DD-PBE0 on HSE06 geometries predicts that Ru replacing Al in corundum (Al2O3) (charge +2, spin 3/2, about C3 symmetry, nucleus: Ru with 6 O at 1.89 to 1.96 Å, part of the defect and with the most spin) (remark: not checked against measurements) has a ¹⁰¹Ru quadrupole coupling constant CQ of 4.23 MHz. DD-PBE0 on HSE06 geometries predicts that Ru replacing Ge in argutite (GeO2) (charge +1, spin 3/2, about D2h symmetry, nucleus: Ru with 6 O at 1.91 to 1.94 Å, part of the defect and with the most spin) (remark: not checked against measurements) has a ¹⁰¹Ru quadrupole coupling constant CQ of 59.6 MHz. HSE predicts that substitutional Ru in Ge (at the measured lattice, charge -1, spin 1/2, about C3v symmetry, nucleus: Ru with 4 Ge at 2.34 to 2.37 Å, part of the defect and with the most spin) (remark: not checked against measurements; sensitive to the k-mesh; rough, as it's sensitive to the k-mesh) has a ¹⁰¹Ru quadrupole coupling constant CQ of -133 MHz and an EFG asymmetry (Vxx − Vyy)/Vzz of 0.00.